Simulation summary

Task: estimate the r²SCAN+rVV10 result for Ag2WSe4 (space group I-42m).
Answer: density 6.38 g/cc, signed distance to the hull of all other phases (positive above) 94 meV/atom and crystal binding energy relative to isolated atoms 3.88 eV atom⁻¹

Q: What does r²SCAN+U+rVV10 give for MnNi2Rb3Cl9 (space group P4/mmm)?
A: The density is 3.52 g/cc and the signed distance to the hull of all other phases (positive above) is 30 meV/atom.

Q: What does r²SCAN give for ScCrC2 (space group P63/mmc) (no spin)?
A: The density is 4.91 g/cc, the crystal binding energy relative to isolated atoms is 6.05 eV atom⁻¹ and the DOS(EF) is 0.43 per eV per atom.

Task: estimate the r²SCAN+U result for Co3La4O10 (space group Fmm2).
Answer: density 7.13 g/cc and signed distance to the hull of all other phases (positive above) 23 meV/atom

Q: What does r²SCAN give for AgF (space group P6_3/mmc)?
A: The density is 7.43 g/cc and the signed distance to the hull of all other phases (positive above) is -21 meV/atom.
Measurements on AgF (Fm-3m) find a density of 7.076 g/cm³ (293 K).

Task: estimate the r²SCAN result for ZnCo4Mg (space group F-43m).
Answer: density 7.10 g/cc, crystal binding energy relative to isolated atoms 3.61 eV atom⁻¹ and DOS(EF) 0.699 per eV per atom

Task: estimate the GGA-PBE result for LiB2H6 (space group P2).
Answer: density 0.67 g/cc, signed distance to the hull of all other phases (positive above) 67 meV/atom and crystal binding energy relative to isolated atoms 3.29 eV atom⁻¹

Q: What does GGA-PBE give for NiSeO4 (space group Cmcm)?
A: The density is 4.61 g/cc, the signed distance to the hull of all other phases (positive above) is 87 meV/atom and the crystal binding energy relative to isolated atoms is 3.93 eV atom⁻¹.
Experimentally, it has a density of 4.808 g/cm³ (NiSO4 type, 298 K, X-ray density, X-ray powder diffraction).

Task: estimate the r²SCAN+U result for CrMnKBr6 (space group Pc).
Answer: density 4.02 g/cc and signed distance to the hull of all other phases (positive above) 106 meV/atom

Task: estimate the r²SCAN result for Ba3Li2O4 (space group C2/c).
Answer: density 5.45 g/cc, signed distance to the hull of all other phases (positive above) 89 meV/atom and crystal binding energy relative to isolated atoms 4.70 eV atom⁻¹

Q: What does GGA-PBE give for Ca2AsH (space group R-3m)?
A: The density is 2.80 g/cc and the crystal binding energy relative to isolated atoms is 3.05 eV atom⁻¹.

Task: estimate the r²SCAN+rVV10 result for Ba2Cd3Al (space group Pmc21).
Answer: density 5.86 g/cc, crystal binding energy relative to isolated atoms 2.36 eV atom⁻¹ and DOS(EF) 0.739 per eV per atom

Q: What does GGA-PBE give for Lu3O4Cl (space group Cmcm)?
A: The density is 8.73 g/cc, the signed distance to the hull of all other phases (positive above) is 58 meV/atom and the crystal binding energy relative to isolated atoms is 6.59 eV atom⁻¹.

Task: estimate the r²SCAN result for Mn2OSe (space group P-4m2).
Answer: density 4.96 g/cc and crystal binding energy relative to isolated atoms 4.33 eV atom⁻¹

Q: What does r²SCAN give for cubic HfO2?
A: The density is 10.80 g/cc, the signed distance to the hull of all other phases (positive above) is 81 meV/atom and the crystal binding energy relative to isolated atoms is 7.74 eV atom⁻¹.
Experimentally, it has a density of 10.3 g/cm³ (fluorite, high-temperature phase). Experimentally, HfO2 (phase not stated) has a cohesive energy of 7.815 eV per atom (heats of formation).

Q: What does r²SCAN+U give for Mn2BrCl3 (space group P2_1)?
A: The density is 3.44 g/cc and the signed distance to the hull of all other phases (positive above) is 29 meV/atom.

Task: estimate the r²SCAN result for NaCl (space group R3m).
Answer: density 1.42 g/cc, signed distance to the hull of all other phases (positive above) 96 meV/atom and crystal binding energy relative to isolated atoms 3.19 eV atom⁻¹
Experiment gives NaCl (Fm-3m) a density of 2.15 g/cm³ (initial density of shock specimen) and a cohesive energy of 3.34 eV per atom.

Q: What does r²SCAN+rVV10 give for InSCl (space group R3m)?
A: The density is 4.11 g/cc, the signed distance to the hull of all other phases (positive above) is 18 meV/atom and the crystal binding energy relative to isolated atoms is 3.41 eV atom⁻¹.

Task: estimate the r²SCAN result for HfNiS2 (space group P3m1) (treated as non-magnetic).
Answer: density 7.48 g/cc and crystal binding energy relative to isolated atoms 5.55 eV atom⁻¹

Task: estimate the r²SCAN result for FeMgGe (space group P4/nmm) (treated as non-magnetic).
Answer: density 5.48 g/cc, crystal binding energy relative to isolated atoms 3.41 eV atom⁻¹ and DOS(EF) 0.766 per eV per atom

Q: What does r²SCAN give for Cd3O2Cl2 (space group P2_1/c)?
A: The density is 5.64 g/cc, the signed distance to the hull of all other phases (positive above) is -5 meV/atom and the crystal binding energy relative to isolated atoms is 2.95 eV atom⁻¹.

Q: What does r²SCAN give for Pm4Bi2O9 (space group C2/m)?
A: The density is 7.54 g/cc and the signed distance to the hull of all other phases (positive above) is 32 meV/atom.

Task: estimate the r²SCAN+U result for CrFe2CdO6 (space group P1).
Answer: density 5.78 g/cc and signed distance to the hull of all other phases (positive above) 74 meV/atom

Q: What does r²SCAN+U give for Ni3Ca2F12 (space group R3)?
A: The density is 3.70 g/cc and the signed distance to the hull of all other phases (positive above) is 55 meV/atom.